| formula | symmetry | functional | result |
|---|---|---|---|
| TaCo3 | Pmmn | DFT-PBEsol | mean density of states in a window of roughly ±0.2 eV centred on EF 1.251 states/eV per atom; electron spin polarization in an energy window around EF -21.23 %; maximum local spin moment 0.608 μ_B |
| Rb3KS2 | P-4m2 | DFT-r2SCAN | directional harmonic mean hole mass ⟨1/mh*⟩⁻¹ 2.787 mₑ |
| NbV2C2 | R-3m | DFT-HSE06 | formation energy from the elements -0.65 eV/atom |
| Pd₇Fe | Fm-3m, No. 225 | DFT-r2SCAN | net magnetic moment μ 0.76 Bohr magnetons per atom |